First-principles data

At the r2SCAN+rVV10 level, Li2Be3Te4 [P-4m2] shows a net magnetization of 0.00 μB/atom.